Relaxed structures from a DFT study of the reaction PH3(g) → PH2* + H* (dissociative adsorption; PH2 goes to the In atom and H to the As atom) at two bonded surface atoms (bare In and bare As) on clean InAs(110)

They can include metastable forms and reference structures, such as a clean host or a free molecule. Learned potentials proposed many of the starting structures, and made any amorphous part.

A slab (As30H15In30P), relaxed in r2SCAN+rVV10 with the first 24 atoms held:
76
Lattice="12.9031 0 0 0 12.1652 0 0 0 25" pbc="T T F"
H 0 1.01 6
H 4.301 1.01 6
H 8.602 1.01 6
H 0 7.093 6
H 4.301 7.093 6
H 8.602 7.093 6
H 2.151 3.679 6.18
H 6.452 3.679 6.18
H 10.753 3.679 6.18
H 2.151 9.761 6.18
H 6.452 9.761 6.18
H 10.753 9.761 6.18
In 0 0 7.429
In 4.301 0 7.429
In 8.602 0 7.429
As 2.151 4.562 7.429
As 6.452 4.562 7.429
As 10.753 4.562 7.429
In 0 6.083 7.429
In 4.301 6.083 7.429
In 8.602 6.083 7.429
As 2.151 10.645 7.429
As 6.452 10.645 7.429
As 10.753 10.645 7.429
In 2.148 2.952 9.538
In 6.454 2.953 9.539
In 10.752 2.954 9.539
In 2.154 9.031 9.535
In 6.448 9.031 9.536
In 10.751 9.032 9.535
As 4.301 1.431 9.603
As 8.603 1.428 9.604
As 12.901 1.428 9.604
As 0 7.511 9.606
As 4.301 7.505 9.605
As 8.601 7.51 9.606
As 2.147 4.432 11.729
As 6.454 4.432 11.732
As 10.753 4.434 11.731
In 0 5.969 11.719
In 4.302 5.959 11.715
In 8.601 5.969 11.721
As 2.15 10.52 11.722
As 6.449 10.516 11.727
As 10.748 10.512 11.728
In 8.599 12.049 11.714
In 12.898 12.046 11.711
In 4.301 12.054 11.713
As 4.299 7.495 13.845
As 0.005 1.429 13.852
As 4.3 1.447 13.853
As 8.589 1.442 13.851
As 0.005 7.512 13.87
As 8.598 7.514 13.869
In 2.166 9.035 13.938
In 6.437 9.033 13.947
In 2.149 2.976 13.966
In 6.442 2.989 13.979
In 10.752 2.952 13.953
In 10.754 9.036 13.953
In 4.309 11.639 15.54
In 8.622 11.636 15.541
In 12.901 11.623 15.545
In 8.591 5.534 15.566
In 12.899 5.527 15.56
In 4.281 5.67 15.723
As 2.14 4.241 16.279
As 10.745 4.244 16.273
As 6.438 4.266 16.291
As 2.162 10.341 16.258
As 10.757 10.331 16.276
As 6.462 10.355 16.259
P 4.152 7.305 17.95
H 4.911 8.492 18.036
H 2.902 7.795 18.377
H 4.567 6.683 19.147

A slab (As30H15In30P), relaxed in r2SCAN+rVV10 with the first 24 atoms held:
76
Lattice="12.9031 0 0 0 12.1652 0 0 0 25" pbc="T T F"
H 0 1.01 6
H 4.301 1.01 6
H 8.602 1.01 6
H 0 7.093 6
H 4.301 7.093 6
H 8.602 7.093 6
H 2.151 3.679 6.18
H 6.452 3.679 6.18
H 10.753 3.679 6.18
H 2.151 9.761 6.18
H 6.452 9.761 6.18
H 10.753 9.761 6.18
In 0 0 7.429
In 4.301 0 7.429
In 8.602 0 7.429
As 2.151 4.562 7.429
As 6.452 4.562 7.429
As 10.753 4.562 7.429
In 0 6.083 7.429
In 4.301 6.083 7.429
In 8.602 6.083 7.429
As 2.151 10.645 7.429
As 6.452 10.645 7.429
As 10.753 10.645 7.429
In 2.15 2.951 9.537
In 6.452 2.952 9.539
In 10.753 2.952 9.538
In 2.153 9.034 9.537
In 6.45 9.033 9.537
In 10.752 9.033 9.536
As 0 1.427 9.604
As 4.301 1.428 9.605
As 8.603 1.429 9.604
As 0.001 7.512 9.605
As 4.301 7.508 9.605
As 8.601 7.51 9.605
As 2.151 4.431 11.729
As 6.453 4.432 11.731
As 10.755 4.436 11.727
In 0.003 5.97 11.716
In 4.302 5.963 11.715
In 8.603 5.967 11.717
As 2.151 10.516 11.729
As 6.451 10.515 11.727
As 10.75 10.513 11.728
In 8.601 12.05 11.713
In 12.901 12.046 11.712
In 4.301 12.052 11.717
As 0 1.43 13.853
As 4.302 1.436 13.861
As 8.598 1.44 13.852
As 0.004 7.515 13.865
As 4.303 7.506 13.854
As 8.601 7.515 13.863
In 2.148 2.962 13.958
In 6.447 2.974 13.969
In 10.753 2.96 13.953
In 2.16 9.042 13.956
In 6.448 9.044 13.955
In 10.754 9.041 13.957
In 8.618 11.634 15.545
In 8.599 5.541 15.561
In 12.899 5.534 15.554
In 4.29 5.589 15.627
In 4.31 11.629 15.558
In 12.902 11.626 15.552
As 2.142 4.241 16.273
As 10.749 4.247 16.275
As 6.448 4.26 16.286
As 2.154 10.344 16.274
As 6.468 10.348 16.27
As 10.756 10.333 16.278
H 4.573 8.014 17.09
H 2.852 7.089 17.806
H 4.716 6.437 18.44
P 4.021 7.678 18.357

A slab (As30H15In30P), relaxed in r2SCAN+rVV10 with the first 24 atoms held:
76
Lattice="12.9031 0 0 0 12.1652 0 0 0 25" pbc="T T F"
H 0 1.01 6
H 4.301 1.01 6
H 8.602 1.01 6
H 0 7.093 6
H 4.301 7.093 6
H 8.602 7.093 6
H 2.151 3.679 6.18
H 6.452 3.679 6.18
H 10.753 3.679 6.18
H 2.151 9.761 6.18
H 6.452 9.761 6.18
H 10.753 9.761 6.18
In 0 0 7.429
In 4.301 0 7.429
In 8.602 0 7.429
As 2.151 4.562 7.429
As 6.452 4.562 7.429
As 10.753 4.562 7.429
In 0 6.083 7.429
In 4.301 6.083 7.429
In 8.602 6.083 7.429
As 2.151 10.645 7.429
As 6.452 10.645 7.429
As 10.753 10.645 7.429
In 2.151 2.952 9.539
In 6.452 2.952 9.537
In 10.752 2.952 9.537
In 2.153 9.033 9.536
In 6.45 9.033 9.537
In 10.754 9.032 9.536
As 0 1.428 9.604
As 4.301 1.428 9.605
As 8.602 1.427 9.604
As 0.002 7.51 9.605
As 4.301 7.508 9.606
As 8.602 7.512 9.605
As 2.15 4.433 11.731
As 6.452 4.433 11.727
As 10.751 4.437 11.726
In 0.001 5.969 11.717
In 4.3 5.965 11.718
In 8.6 5.971 11.717
As 2.152 10.514 11.728
As 6.452 10.516 11.729
As 10.756 10.512 11.728
In 0.002 12.049 11.713
In 8.606 12.044 11.711
In 4.301 12.051 11.716
As 0.005 1.441 13.851
As 4.301 1.436 13.859
As 8.605 1.429 13.851
As 0.002 7.515 13.864
As 4.301 7.507 13.858
As 8.598 7.514 13.868
In 2.156 2.974 13.969
In 6.456 2.96 13.954
In 10.754 2.96 13.95
In 2.155 9.043 13.956
In 6.443 9.043 13.956
In 10.751 9.04 13.957
In 12.886 11.636 15.545
In 0.006 5.539 15.561
In 8.609 5.528 15.554
In 4.315 5.59 15.63
In 4.295 11.63 15.556
In 8.606 11.628 15.552
As 6.463 4.235 16.269
As 10.76 4.244 16.274
As 2.157 4.259 16.287
As 6.45 10.346 16.273
As 10.75 10.333 16.278
As 2.134 10.353 16.269
H 3.909 8.1 17.202
H 5.703 7.142 17.637
H 3.918 6.41 18.417
P 4.599 7.661 18.364
